Simulation summary

r2SCAN meta-GGA predicts that Li2MgSiS4 (I-4) (+2% biaxial strain in the (001) plane, other dimensions held) (remark: doubtful) has a directional harmonic mean hole mass ⟨1/mh*⟩⁻¹ of 1.406 m_e.
r2SCAN meta-GGA predicts that MgSc2Se4 (P-42m) has a formation energy of -1.59 eV/atom.
SevenNet-l3i5+D3(BJ) (machine-learned potential) predicts that ZnSc2GeO6 (P-3m1) has a c44 of 24.96 GPa and an isotropic Poisson ratio (VRH) of 0.375.
DFT (PBEsol) predicts that Li2TlICl2 (I-42m) has a directional harmonic mean hole mass ⟨1/mh*⟩⁻¹ of 1.104 m_e.